| Crystal | Symmetry | System | Method | Mean density of states in a window of roughly ±0.2 eV centred on EF [states/eV per atom] |
|---|---|---|---|---|
| Co2Al5 | C2/m | under biaxial strain of +1.6% in the (100) plane | rev-vdW-DF2 | 0.428 |